{"compound": "SnPb3SeS3", "space_group": "Pm-3m", "method": "HSE06", "calculated band-gap energy [eV]": 0.3}